Formula	Space group	Theory	Result
rhombohedral Cu2CaLi2As2	R-3m	PBEsol	cell volume per atom 16.3 Å³/atom
rhombohedral Al3CdSr2	R-3m	r²SCAN	width of the hyperbolic energy window 0.00 eV; C* 3; L* value 81; CIELAB red–green component 3; CIE b* 2; lowest principal plasma energy 5.05 eV
cubic Al3Tl4Ge3O12Cl	P-43n	r²SCAN	cell volume per atom 19.2 Å³/atom
Na2LiNbO4	P2/c	r²SCAN	volumetric mass density 3.96 g/cm^3; energy relative to competing phases 8 meV atom⁻¹; cohesive energy 5.18 eV atom⁻¹
LiCoGe	P4/nmm	r²SCAN	formation energy from the elements -0.23 eV atom⁻¹
Hf6IrAl2	P-62m	r²SCAN	cell volume per atom 20.1 Å³/atom
hexagonal Bi2SrBaLi2	P-6m2	HSE06	computed band gap 1.02 eV
tetragonal Mg2Sc	I4/mmm	anisotropic Eliashberg theory in PBEsol	anisotropic Eliashberg Tc 0.0 K
triclinic Y2BaSi2O7F2	P-1	r2SCAN+rVV10	formation energy from the elements -3.72 eV atom⁻¹
half-Heusler SnAuMg	-	PBEsol	electrical resistivity due to phonon scattering at room temperature along the least resistive direction 7.33 micro-ohm cm; ratio of the largest to the smallest principal resistivity 1.00; phonon-limited electrical resistivity at 77 K from the Ziman formula 1.34 micro-ohm cm; phonon-limited (1/ρ)(dρ/dT) at room temperature 0.35 % per K; τ_Drude(300 K) 15.1 fs; Drude plasma frequency ωp from PBEsol 6.64 eV
YZn3N3	P63/mmc	r²SCAN	CBM effective mass 0.17 m0
trigonal Re2Ti	P-3m1	r²SCAN	volumetric mass density 15.65 g/cm^3; cohesive energy 6.92 eV atom⁻¹; electronic density of states at the Fermi level N(EF) 0.57 per eV per atom